At the PBEsol level, a sheet of ordered InTe0.75S0.25 shows a mixing enthalpy ΔH_mix with respect to InS and InTe in the same 2D structure of 7.713 meV atom⁻¹. According to PBE+D3(BJ), a sheet of ordered InTe0.5S0.5 has a mixing enthalpy ΔH_mix with respect to InS and InTe in the same 2D structure of 4.806 meV atom⁻¹.